{"formula": "SiO2 on Si(110)", "case": "Si dangling bond (backed by three Si, a centre of the Pb family) with added H near the interface, 0.9 Å into the Si from interface 2", "xc": "hybrid DFT (HSE06)", "remark": "one site in one model; a lower structure may be missing; this method missed its lab check", "binding energy (positive if bound) relative to interstitial H 7.7 Å into the Si (Fermi level at the VBM of Si) [eV]": 1.75, "binding energy (positive if bound) relative to interstitial H 7.7 Å into the Si (Fermi level at mid-gap of Si) [eV]": 2.47, "binding energy (positive if bound) relative to interstitial H 7.7 Å into the Si (Fermi level at the CBM of Si) [eV]": 2.36}